compound, symmetry, case, method, remark, result
rock-salt titanium(IV) carbide, #225, +1% uniaxial strain along [110], PET-OMAD-S (machine-learned potential), -, elastic strain energy 1.089 meV/atom; applied uniaxial stress (σ > 0 for tension) 3.633 GPa
B-ditantalum pentoxide, -, +2.25% uniaxial strain along [100], DFT-PBEsol, -, elastic strain energy 4.359 meV/atom; applied uniaxial stress (σ > 0 for tension) 5.524 GPa
KAu2P, I-42d, -1.5% biaxial strain in the (001) plane, TPSS, doubtful, elastic strain energy 1.159 meV/atom; average in-plane stress (tensile positive) -0.390 GPa
HfWMn4, F-43m, +4.5% uniaxial strain along [111], DFT-PBEsol, -, elastic strain energy 20.82 meV/atom; applied uniaxial stress (σ > 0 for tension) 10.91 GPa
Al6 Co1 Ge2, #174, -1.5% uniaxial strain along [11-20], MACE-MPA-0 (machine-learned potential), -, elastic strain energy -0.587 meV/atom; applied uniaxial stress (σ > 0 for tension) 0.089 GPa
Cu2GeS3, Imm2, +3% biaxial strain in the (100) plane, DFT-r2SCAN, doubtful, elastic strain energy 13.67 meV/atom
Al2 Fe3, #43, -2.4% biaxial strain in the (010) plane, DFT-PBEsol, doubtful, elastic strain energy 13.82 meV/atom
Ag1 Cu1 Ir4, #38, +1.2% uniaxial strain along [010], MACE-MPA-0 (machine-learned potential), -, elastic strain energy 1.121 meV/atom; applied uniaxial stress (σ > 0 for tension) 1.954 GPa
Al3 Cu2, #164, "+1.6% biaxial strain in the (10-10) plane, other dimensions held", EAM (force field), -, elastic strain energy 4.274 meV/atom; average in-plane stress (tensile positive) 2.526 GPa
Al5 Cu2, #139, -1.5% biaxial strain in the (100) plane, SevenNet-0 (machine-learned potential), -, elastic strain energy 1.499 meV/atom; average in-plane stress (tensile positive) -1.076 GPa
AgHF2 (silver hydrogen difluoride), #194, +1.6% biaxial strain in the (0001) plane, MS1, -, elastic strain energy 0.505 meV/atom; average in-plane stress (tensile positive) 0.454 GPa
Co10 Mn8 Ni1 Pd1, #139, +1.2% biaxial strain in the (001) plane, PET-OMat-S (machine-learned potential), -, elastic strain energy 2.275 meV/atom; average in-plane stress (tensile positive) 2.526 GPa
α-PbO2, Pbcn, +0.8% uniaxial strain along [001], DFT-r2SCAN, -, elastic strain energy 0.283 meV/atom; applied uniaxial stress (σ > 0 for tension) 1.013 GPa
B2 AgSc, -, -1% biaxial strain in the (001) plane, PET-OMat-S (machine-learned potential), -, elastic strain energy 0.607 meV/atom; average in-plane stress (tensile positive) -0.471 GPa
Au1 Co4 Cu5 Hf6, #38, -1.6% uniaxial strain along [001], CHGNet 0.3.0 (machine-learned potential), -, elastic strain energy 0.831 meV/atom; applied uniaxial stress (σ > 0 for tension) -1.004 GPa
rock-salt NaCl, -, +1.5% biaxial strain in the (110) plane, PET-OMAD-S (machine-learned potential), -, elastic strain energy 1.494 meV/atom; average in-plane stress (tensile positive) 0.710 GPa
Ba1 Bi2 Sn1, #63, +2% biaxial strain in the (100) plane, MACE-MPA-0 (machine-learned potential), -, elastic strain energy 2.286 meV/atom; average in-plane stress (tensile positive) 0.508 GPa
Fe3 Mn2 Pd3, #47, +1.6% biaxial strain in the (001) plane, PET-OMat-S (machine-learned potential), not the ground state, elastic strain energy 4.547 meV/atom; average in-plane stress (tensile positive) 3.090 GPa
Hf2Ni2AlAs, I-42d, +1% uniaxial strain along [001], DFT-r2SCAN, -, elastic strain energy 1.058 meV/atom; applied uniaxial stress (σ > 0 for tension) 2.018 GPa
Co2 Hf1 Ni1 Si5, #156, +0.8% uniaxial strain along [0001], MACE-MPA-0 (machine-learned potential), -, elastic strain energy 0.491 meV/atom; applied uniaxial stress (σ > 0 for tension) 1.383 GPa
In3 N2 Sb1, #157, "+2% uniaxial strain along [0001], other dimensions held", PET-OMAD-S (machine-learned potential), -, elastic strain energy 4.016 meV/atom; applied uniaxial stress (σ > 0 for tension) 2.944 GPa
Cd5ZnS2Te4, Cm, +3% biaxial strain in the (001) plane, PET-OMat-S (machine-learned potential), -, elastic strain energy 12.56 meV/atom; average in-plane stress (tensile positive) 2.072 GPa
Fe6 Ni2 Pd1 Pt1, #99, -1.5% biaxial strain in the (001) plane, MACE-MPA-0 (machine-learned potential), -, elastic strain energy 1.263 meV/atom; average in-plane stress (tensile positive) -1.080 GPa
Ge3 Zr5, #193, +1% biaxial strain in the (0001) plane, PET-MAD-S 1.6 (machine-learned potential), -, elastic strain energy 3.375 meV/atom; average in-plane stress (tensile positive) 2.668 GPa
Ge2 O6 Pb1 Sr1, #225, -1.5% uniaxial strain along [111], DFT (LDA), -, elastic strain energy 2.969 meV/atom; applied uniaxial stress (σ > 0 for tension) -5.768 GPa
Tl2SnCl6 (thallium hexachlorostannate), #225, +1.5% biaxial strain in the (001) plane, PET-OMat-S (machine-learned potential), -, elastic strain energy 0.597 meV/atom; average in-plane stress (tensile positive) 0.210 GPa
AuCl3 (auric chloride), #14, +1% biaxial strain in the (001) plane, r2SCAN+D3(BJ), -, elastic strain energy 0.103 meV/atom; average in-plane stress (tensile positive) 0.148 GPa
TiS3 (titanium trisulphide), #11, +4.5% shear strain between [010] and [001], DFT (LDA), -, elastic strain energy 3.023 meV/atom; shear stress σs 1.219 GPa
Ag1 Cd1 Cu1 Si1 Te4, #82, "+1.6% biaxial strain in the (001) plane, other dimensions held", DFT-r2SCAN, -, elastic strain energy 4.803 meV/atom; average in-plane stress (tensile positive) 1.603 GPa
ordered Fe3Sn0.5Si0.5, #123, +2.4% uniaxial strain along [110], MACE-MPA-0 (machine-learned potential), -, elastic strain energy 1.967 meV/atom; applied uniaxial stress (σ > 0 for tension) 2.047 GPa
Cu1 Pt7, #225, "+2% uniaxial strain along [111], other dimensions held", MEAM (force field), -, elastic strain energy 6.259 meV/atom; applied uniaxial stress (σ > 0 for tension) 6.560 GPa
Co1 Pd5, #155, -1% biaxial strain in the (0001) plane, SevenNet-0 (machine-learned potential), -, elastic strain energy 2.697 meV/atom; average in-plane stress (tensile positive) -2.983 GPa